We ran HSE06 on r²SCAN geometries on an O atom (bonded to 2 In and 1 Ga; 3.55 Å from the defect) at an O vacancy (charge 0; the missing O was bonded to 3 In and 1 Ga; nearest metals In at 1.7 Å, In at 2.0 Å, In at 2.4 Å, Ga at 2.4 Å and Ga at 3.4 Å) in indium gallium oxide (amorphous, 1 In per 1 Ga) (remark: such values missed their lab check; a learned potential made the glass) and found that its ¹⁷O quadrupole coupling constant (C_Q) is 6.23 MHz.
When antipolar o-Hf0.5Zr0.5O2 (Pbca) with Ce substituted at 12.5% of the cation sites (clamped to the polar phase's (001) plane at 0% biaxial strain, in its own lowest orientation, one quasi-random Hf14Zr14Ce4O64 cell) is calculated with r²SCAN+rVV10 (remark: not checked against measurements), the calculated electronic band gap (counting any defect levels) is 2.43 eV.
When a nearest-neighbor Ta_{Hf}–N_{O} pair in HfZrO4 (HZO) (No. 7) (polar orthorhombic phase, Hf and Zr in alternate (001) planes, charge +1, spin 1/2, on the O site with 2 Hf and 1 Zr at a mean 2.11 Å, about C1 symmetry, nucleus: Ta with 1 N at 2.00 Å and 6 O at 2.01 to 2.17 Å, part of the defect, 2.0 Å from the atom with the most spin) is calculated with PBEsol on HSE06 geometries (remark: transition-metal guests' couplings missed their lab check; this charge is never the stable one; the PAW potential made test molecules' isotropic parts too large; the isotropic part lacks core polarization), the A_iso(¹⁸¹Ta) is -73.0 MHz.
We ran RPBE on Sn segregant at the Σ3 (111)[1-10] STGB in bcc W (one solute atom per 0.70 nm²) (remark: only its sign in r2SCAN was checked against measurements) and found that its Rice-Wang change in work of separation per solute atom, solute left in its as-cleaved position (negative if embrittling) is -1.84 eV.
We ran G0W0@ωB97X-D3(BJ)//ωB97X-D3(BJ) on gaseous [AlMe2(OiPr)]2 (name: isopropoxodimethylaluminium dimer) (remark: not checked against measurements) and found that its binding energy of occupied level 2, counted from the highest, with levels of like energy grouped is 9.6 eV, its binding energy of occupied level 3, counted from the highest, with levels of like energy grouped is 10.5 eV, its binding energy of occupied level 4, counted from the highest, with levels of like energy grouped is 11.0 eV, its binding energy of occupied level 5, counted from the highest, with levels of like energy grouped is 11.4 eV, its binding energy of occupied level 6, counted from the highest, with levels of like energy grouped is 11.8 eV and its binding energy of occupied level 7, counted from the highest, with levels of like energy grouped is 12.6 eV.
When a Be_{Al} center in sapphire (aluminum oxide) (net spin 2 μB at charge +1 and 1 μB at charge 0) is calculated with HSE06, the (+1/0) donor level above the valence band is 0.83 eV and the donor ionization energy (+1/0) is 7.28 eV.
When an O atom (neighbours Ga at 1.82 Å (which has 4 O), In at 2.12 Å (5 O), In at 2.14 Å (3 O); 3.41 Å from the defect) at an O vacancy holding one H (charge 0; as H on metal; the missing O was bonded to 2 In and 1 Ga; nearest metals Ga at 1.8 Å, In at 2.3 Å, Zn at 2.9 Å, In at 3.0 Å and Ga at 3.1 Å) in a-InGaZnO4 at a low density of 4.75 g/cm³ is calculated with r2SCAN (remark: not checked against measurements; a learned potential made the glass; this form is never the stable one in HSE06), the one-third of the trace of the ¹⁷O hyperfine tensor is -94.0 MHz, the ¹⁷O hyperfine tensor eigenvalue closest to zero is -83.0 MHz, the intermediate-magnitude principal value of the ¹⁷O hyperfine tensor is -83.0 MHz and the ¹⁷O hyperfine coupling A_zz (largest-magnitude principal value) is -115 MHz.
When the V(001)/P4mm-PbZr0.5Ti0.5O3(001)/V(001) junction in short circuit (16 cation planes thick, ending in (Zr,Ti)O2 below and PbO above, ordered alloy, bcc V strained to fit the film, single domain, polarized away from the top interface, planes counted from the interface that the polarization points away from) is calculated with r²SCAN+rVV10 (remark: not checked against measurements; the electrode is strained by up to 5.3%; an interface reacted), the N(E_F) in cation plane 7 is 6e-06 per eV per cation, the N(E_F) in cation plane 8 is 4.3e-06 per eV per cation, the N(E_F) in cation plane 9 is 6e-06 per eV per cation, the N(E_F) in cation plane 10 is 5e-05 per eV per cation, the N(E_F) in cation plane 11 is 0.00020 per eV per cation and the N(E_F) in cation plane 12 is 0.0039 per eV per cation.
We ran r²SCAN with HSE06 band edges on interstitial Fe in rhombohedral LaAlO3 (R-3c) (remark: a lower state may be missing; less sure for a partly filled d or f shell; r2SCAN misplaces the host's 4f levels; the host's gap may be too narrow) and found that its (+3/+2) triple donor level above the valence band is 1.75 eV, its (+3/+2) triple donor level below the conduction band is 3.57 eV, its (+2/+1) double donor level above the valence band is 2.85 eV, its (+2/+1) double donor level below the conduction band is 2.47 eV, its (+1/0) donor level above the valence band is 3.52 eV and its donor ionization energy (+1/0) is 1.79 eV.
When an O atom (bonded to 2 In and 2 Zn; 3.21 Å from the defect) at an O vacancy (charge 0; the missing O was bonded to 2 In and 1 Zn; nearest metals Zn at 1.2 Å, In at 1.9 Å, In at 2.1 Å, Zn at 3.2 Å and Zn at 3.4 Å) in amorphous In-Zn oxide (In:Zn = 1:3) is calculated with LAK on r²SCAN geometries (remark: such values missed their lab check; a learned potential made the glass), the ¹⁷O quadrupole coupling constant (C_Q) is -3.02 MHz.
We ran HSE06 on a B_{As} center in luzonite AlGa3As4 (an ordered alloy) (remark: a further charge may be stable) and found that its highest stable charge state is 0.00 e and its lowest value of q among the stable charge states is -2 e.
We ran rev-vdW-DF2//r²SCAN+rVV10 on the reaction Si* + 4 CF3COOH(g) → Si vacancy holding 4 H + Si(CF3COO)4(g) at a top Si atom (originally bonded to 4 O) on amorphous SiO2 with 1.4 free OH per nm² (1.45 nm² cell) (remark: r2SCAN+rVV10 missed its lab check on which materials etch; a state may be metastable; another Si also takes a fifth neighbour, which the equation doesn't show; one patch of a glass that a learned potential made; the site is in a strained three-membered ring; the surface is metastable, as it has a lower form) and found that its overall reaction energy per atom removed is -1.21 eV.